crystal, case, functional, remark, kinetic energy of the departing fragment along the normal (at 168.64 fs) [eV], kinetic energy of the departing fragment along the normal (at 215.41 fs) [eV]
rearranged form of amorphous HfO2 with F, "recoil ejection of HfF from the surface, kick along the outward normal to the group HfF as a whole, which has 2 Hf-O and 3 Hf-F bonds to the surface and whose Hf lies 1.90 Å below the highest atom, 1.19 nm² cell at 0 K, one trajectory after a recoil of 17.19 eV, the departing fragment being the kicked atoms with any ligands that hung on them, less any that have broken away", r2SCAN molecular dynamics, a learned potential made the glass, 1.80, 1.07